First-principles data

formula; symmetry; case; method; remark; a_iso(⁷³Ge) [MHz]; ⁷³Ge anisotropic hf coupling A_aniso (A∥ = A_iso + 2A_aniso) [MHz]
diamond-cubic Ge; Fd-3m; Si on Ge's site next to interstitial H, at the measured lattice, charge 0, spin 1/2, about C3v symmetry, nucleus: Ge with 4 Ge at 2.43 to 2.45 Å, 6.65 Å from the atom with the most spin, mean of 3 alike; DD-PBE0 on HSE06 geometries; "this charge is never the stable one; probably depends on the cell's size; the isotropic part lacks core polarization"; -11.1; 0.13